Calculations on As2BaNi2 (C2/m, monoclinic) with GGA-PBEsol yield a D(E) averaged from about 0.2 eV below to about 0.2 eV above E_F of 0.728 states/eV per atom.

Calculations on a (110) film of FePt (roughly 8 angstroms thick) with LDA yield a D(E) averaged from about 0.2 eV below to about 0.2 eV above E_F of 1.159 states/eV per atom, a spin polarization near the Fermi level of -49.96 % and a largest atomic spin magnetic moment of 3.057 μ_B.

With revPBE, we obtain for the (001) ordered Zr0.2Ti0.8N surface (Immm, orthorhombic) (t_film = 22.7 Å) a D(E) averaged from about 0.2 eV below to about 0.2 eV above E_F of 0.440 states/eV per atom.

With r²SCAN, we obtain for ordered W0.6Mo0.4 (C2/m, monoclinic) a D(E) averaged from about 0.2 eV below to about 0.2 eV above E_F of 0.457 states/eV per atom.

With WC, we obtain for NaFeAs (sodium iron arsenide) (P4/nmm, tetragonal) a D(E) averaged from about 0.2 eV below to about 0.2 eV above E_F of 0.535 states/eV per atom.

With LDA, we obtain for the (11-20) LaNi2Si surface (R-3m, rhombohedral) (t_film = 8.0 Å) a D(E) averaged from about 0.2 eV below to about 0.2 eV above E_F of 0.797 states/eV per atom.

With r²SCAN+rVV10, we obtain for Heusler GeLiPd2 (Fm-3m, cubic) a D(E) averaged from about 0.2 eV below to about 0.2 eV above E_F of 0.424 states/eV per atom and an average electron speed at the Fermi level of 7.609 10⁵ m/s.

With GGA-PBEsol, we obtain for the (10-10) Co2FeSi6 surface (P-3m1, trigonal) (t_film = 9.8 Å) (remark: doubtful) a D(E) averaged from about 0.2 eV below to about 0.2 eV above E_F of 0.648 states/eV per atom.

With r²SCAN+rVV10, we obtain for the (001) facet of WGe2 (tungsten digermanide) (I4/mmm, tetragonal) (t_film = 8.2 Å) a D(E) averaged from about 0.2 eV below to about 0.2 eV above E_F of 0.564 states/eV per atom.

Calculations on the (110) surface of TaC (F-43m) (8.4 Å film) with r²SCAN yield a D(E) averaged from about 0.2 eV below to about 0.2 eV above E_F of 0.257 states/eV per atom.

Calculations on the (100) LaPd2Sb2 surface (P4/nmm, tetragonal) (t_film = 4.7 Å) with r²SCAN+rVV10 yield a D(E) averaged from about 0.2 eV below to about 0.2 eV above E_F of 0.528 states/eV per atom.

Calculations on PtTe (R-3m, rhombohedral) with PBE+D3(BJ) yield a D(E) averaged from about 0.2 eV below to about 0.2 eV above E_F of 0.480 states/eV per atom and an average electron speed at the Fermi level of 8.220 10⁵ m/s.

Calculations on the (001) surface of NbPdSi (Pnma) (15.0 Å film) with LDA yield a D(E) averaged from about 0.2 eV below to about 0.2 eV above E_F of 0.696 states/eV per atom.

Calculations on the (001) α-moly disilicide surface (t_film = 7.9 Å) with LDA (VWN) yield a D(E) averaged from about 0.2 eV below to about 0.2 eV above E_F of 0.535 states/eV per atom.

With vdW-DF-cx, we obtain for the (11-20) AgIn surface (P-6m2, hexagonal) (t_film = 6.3 Å) a D(E) averaged from about 0.2 eV below to about 0.2 eV above E_F of 0.340 states/eV per atom.

Calculations on the (101) facet of CuO (copper(II) oxide) (P42/mmc, tetragonal) (t_film = 7.6 Å) with BLYP yield a D(E) averaged from about 0.2 eV below to about 0.2 eV above E_F of 0.700 states/eV per atom.

Calculations on the (111) InNi3 surface (Pm-3m, cubic) (t_film = 6.5 Å) with GGA-PBE yield a D(E) averaged from about 0.2 eV below to about 0.2 eV above E_F of 1.198 states/eV per atom, a spin polarization near the Fermi level of -57.13 % and a largest atomic spin magnetic moment of 0.403 μ_B.

With GGA-PBE, we obtain for Ag2F (disilver fluoride) (P-3m1, trigonal) a D(E) averaged from about 0.2 eV below to about 0.2 eV above E_F of 0.115 states/eV per atom.

With PW91, we obtain for the (110) GeSiW surface (I4mm, tetragonal) (t_film = 11.5 Å) a D(E) averaged from about 0.2 eV below to about 0.2 eV above E_F of 0.614 states/eV per atom.

Calculations on CaZn2Sb2 (P-3m1) with optB86b-vdW yield a D(E) averaged from about 0.2 eV below to about 0.2 eV above E_F of 0.045 states/eV per atom.

Calculations on the (001) PdSi2Ti surface (P21/m, monoclinic) (t_film = 13.7 Å) with GGA-PBEsol yield a D(E) averaged from about 0.2 eV below to about 0.2 eV above E_F of 0.556 states/eV per atom.

Calculations on the (100) C49 titanium disilicide surface (t_film = 7.1 Å) with r²SCAN yield a D(E) averaged from about 0.2 eV below to about 0.2 eV above E_F of 0.568 states/eV per atom.

Calculations on the (110) fluorite-type platinum dialuminide surface (Fm-3m, cubic) (t_film = 6.3 Å) with r²SCAN (remark: doubtful: the k-mesh, or the interpolation on it, may be too coarse) yield a D(E) averaged from about 0.2 eV below to about 0.2 eV above E_F of 0.519 states/eV per atom.

With GGA-PBEsol, we obtain for the (11-20) surface of Si2CGe (R3m) (6.8 Å film) a D(E) averaged from about 0.2 eV below to about 0.2 eV above E_F of 0.201 states/eV per atom.